AgGa4Zn7 (P-3m1), Mg substitutional on Ag, 1 in 4 by r2SCAN → N(E) within ~0.4 eV of EF 0.257 states/eV per atom
delta-NW, Mg substitutional on W, 1 in 18 by MS1 → N(E) within ~0.4 eV of EF 0.451 states/eV per atom